Calculated properties

Li2YBiTe4 [P2/m] was studied in HSE06, where its calculated band gap equals 1.8 eV.
Within r²SCAN+rVV10, CsCe2Se5 [Cmcm] is found to have a calculated band gap of 0.0 eV.
Within HSE06, SrCa2CdF8 [Pmmm] is found to have a calculated band gap of 7.3 eV.
Within HSE06, Al2CTe [I-42d] is found to have a calculated band gap of 1.4 eV.
CuCoF5 [Immm] was studied in HSE06, where its calculated band gap equals 2.7 eV.
Within r2SCAN, TaNb6Pd [Pm-3] is found to have a calculated band gap of 0.0 eV.
Hf6RuTe2 [P-62m] was studied in r2SCAN, where its calculated band gap equals 0.0 eV.
Ag8AuZn2 [C2/m] was studied in r2SCAN, where its calculated band gap equals 0.0 eV.
Within HSE06, InO2H [Pnnm] is found to have a calculated band gap of 3.7 eV. In the lab, InO2H (phase not stated) shows a band gap of 3.7 eV.
SmSI-type HfNCl was studied in GW (G0W0@r²SCAN), where its calculated band gap equals 3.6 eV. In experiments on it, the band gap is 3.5 eV (β, indirect, approximate).
CoIrZn [I4mm] was studied in HSE06, where its calculated band gap equals 0.0 eV.
CaHfSb2 [R-3m] was studied in HSE06, where its calculated band gap equals 0.0 eV.
Within HSE06, Cs3VCl7 [P4/mbm] is found to have a calculated band gap of 1.9 eV.
Within r²SCAN+U, Ti2NbO6 [P-31m] is found to have a calculated band gap of 0.5 eV.
La4PdPt [P4/mcc] was studied in r2SCAN, where its calculated band gap equals 0.0 eV.
ScPtP [P-62m] was studied in HSE06, where its calculated band gap equals 0.0 eV.
Within HSE06, BaTe3O7 [P2_1/c] is found to have a calculated band gap of 4.4 eV.
Li6PoO6 [R-3m] was studied in r2SCAN, where its calculated band gap equals 2.0 eV.
Y5IrSe4 [I4/mmm] was studied in HSE06, where its calculated band gap equals 0.0 eV.
Rb2LaYS4 [P2/m] was studied in HSE06, where its calculated band gap equals 3.3 eV.
La2SnSi2 [P4/mbm] was studied in HSE06, where its calculated band gap equals 0.0 eV.
BaSr3Zn3 [R-3m] was studied in r2SCAN, where its calculated band gap equals 0.0 eV.
CaMg30MnO32 [P4/mmm] was studied in HSE06, where its calculated band gap equals 4.4 eV.
LaRh2Ir3 [P6/mmm] was studied in r2SCAN, where its calculated band gap equals 0.0 eV.
quadruple perovskite TmCu3Mn4O12 [Im-3] was studied in HSE06 (remark: 4f levels left out), where its calculated band gap equals 0.0 eV.
Li2CuSiS4 [Pmn2_1] was studied in HSE06, where its calculated band gap equals 1.2 eV.
Sr3O2F [Cmcm] was studied in HSE06, where its calculated band gap equals 0.0 eV.
Within r2SCAN, LaPdGe2 [Immm] is found to have a calculated band gap of 0.0 eV.
RbBaPaS4 [I4mm] was studied in HSE06, where its calculated band gap equals 2.1 eV.
CrTi2V3(PO4)6 [P1] was studied in HSE06, where its calculated band gap equals 2.9 eV.
Ba4AsTe2Cl [P2/m] was studied in r²SCAN+rVV10, where its calculated band gap equals 0.8 eV.
Within r²SCAN+rVV10, Cs2Pu3Br8 [C2/m] is found to have a calculated band gap of 0.0 eV.